Gd6CoTe2 (space group P-62m), -2% uniaxial strain along [0001]
functional: PBEsol
magnetization M: 4.95 Bohr magnetons per atom

C2H4N2Se2 (space group P21/c), at 0.5 GPa
functional: rVV10
remark: doubtful
harmonic average of the effective mass of holes over crystal directions: 1.216 m₀

MgSnO2 (space group Pmn2_1), on the lattice of CdSnO2
functional: r2SCAN
average nearest-neighbour interatomic distance: 2.077 angstrom
average distance from the Mg site to its 5 nearest neighbors: 2.297 angstrom

CaIn2Sb (space group P4/mmm)
functional: AM05
remark: doubtful
mean Fermi velocity ⟨v_F⟩: 7.521 10⁵ m/s

Ni5LiP (space group P4/mmm)
functional: PET-OMat-S (machine-learned potential)
atomic volume: 11.3 Å³/atom

Sr3Zn6Sn3PbGe2 (space group Fmm2)
functional: r2SCAN
density ρ: 6.397 g cm⁻³
average nearest-neighbour interatomic distance: 2.784 angstrom
a: 6.490 angstrom
b-axis length: 19.60 angstrom
lattice parameter c: 11.13 angstrom
average distance from the Sn site to its 5 nearest neighbors: 2.739 angstrom

Ti2Cr2C3 (space group C2/m)
functional: OFR2
ΔE_f: -0.61 eV/atom

Zr3PtS8 (space group P-3m1)
functional: r2SCAN+D3(BJ)
harmonic average of the effective mass of holes over crystal directions: 1.214 m₀

CI4 (space group Fdd2)
functional: rev-vdW-DF2
electron band mass: 0.53 m₀

Sc6ZnS2 (space group P-62c)
functional: PET-OMat-S (machine-learned potential)
Hill-averaged shear modulus G_H: 25.24 GPa
Hill-averaged Young's modulus: 68.08 GPa
maximum zone-centre phonon frequency ω_max of the modelled cell: 310.7 cm⁻¹
E − E(P-62m order, 0% unlike pairs): -29.28 meV atom⁻¹
ν (Hill average): 0.349
aggregate compressional wave velocity V_P: 5.320 km s⁻¹

Cs2PbHgCl6 (space group Fm-3m), -3.6% uniaxial strain along [111]
functional: TASK
remark: doubtful
electron band mass: 0.30 m₀

K3NbO2SeS (space group Cmm2)
functional: r2SCAN
atomic volume: 28.2 Å³/atom

TaRh (space group P4/mmm)
functional: r2SCAN
atomic volume: 15.7 Å³/atom

Sc3Ru2Ga (space group P4/mmm), +2% biaxial strain in the (001) plane
functional: MACE-MPA-0 (machine-learned potential)
atomic volume: 17.7 Å³/atom

ErV2 (space group P6/mmm)
functional: MS-PBEl
mean Fermi velocity ⟨v_F⟩: 2.551 10⁵ m/s
degree of spin polarisation around E_F: -16.77 %
maximum local spin moment: 2.705 μB

HfZr2Se6 (space group P-31c), +2% biaxial strain in the (0001) plane
functional: HLE17
harmonic average of the effective mass of holes over crystal directions: 0.661 m₀